{"formula": "AuSr2", "sg": "No. 140", "case": "Cu on the Au site (CuAu), substituted fraction x = 1/8", "xc": "DFT (LDA)", "remark": "doubtful: it includes the strain energy of another functional's geometry", "substitution energy [eV]": 1.84}
{"formula": "In2AlPSb2", "sg": "I-4m2", "case": "Pb substituting for Al, 1 in 5", "xc": "r²SCAN+rVV10", "remark": "doubtful", "substitution energy [eV]": 1.29}
{"formula": "LuPt2Si2", "sg": "P4/nmm", "case": "Hf substituting for Lu, 1 in 8", "xc": "DFT (LDA)", "remark": "doubtful: it includes the strain energy of another functional's geometry", "substitution energy [eV]": 1.14}
{"formula": "CdSe", "sg": "No. 59", "case": "S on the Se site (SSe) (site 1 of 2), substituted fraction x = 1/12", "xc": "DFT-PBEsol", "substitution energy [eV]": -0.13}
{"formula": "AsCoNi", "sg": "No. 216", "case": "Mn on the Co site (MnCo), substituted fraction x = 1/8", "xc": "r²SCAN+rVV10", "substitution energy [eV]": 0.29}
{"formula": "Pb8S7Se", "sg": "No. 65", "case": "I on the S site (IS) (site 2 of 3), substituted fraction x = 1/14", "xc": "DFT-PBEsol", "remark": "doubtful", "substitution energy [eV]": 0.57}
{"formula": "B3Si", "sg": "No. 74", "case": "Tl on the Si site (TlSi) (site 1 of 2), substituted fraction x = 1/16", "xc": "r²SCAN+D3(BJ)", "remark": "doubtful: the cell isn't fully relaxed", "substitution energy [eV]": 2.85}
{"formula": "Mg6LaSc", "sg": "P4/mmm", "case": "W substituting for Sc, 1 in 4", "xc": "DFT-PBEsol", "substitution energy [eV]": 3.29}
{"formula": "B6Y", "sg": "No. 221", "case": "Bi on the Y site (BiY), substituted fraction x = 1/8", "xc": "MS-PBEl", "remark": "doubtful: it includes the strain energy of another functional's geometry", "substitution energy [eV]": 6.17}
{"formula": "SrCa2Cu2", "sg": "P4/mbm", "case": "K substituting for Sr, 1 in 6", "xc": "r²SCAN+D4", "substitution energy [eV]": 0.86}
{"formula": "K4O12Zr5", "sg": "No. 164", "case": "Ba on the K site (BaK) (site 2 of 2), substituted fraction x = 1/8", "xc": "DFT-PBEsol", "substitution energy [eV]": -0.77}
{"formula": "Ca2O7Ta2", "sg": "No. 12", "case": "vanadium on the Ta site, substituted fraction x = 1/6", "xc": "DFT-HSE06", "substitution energy [eV]": 1.57}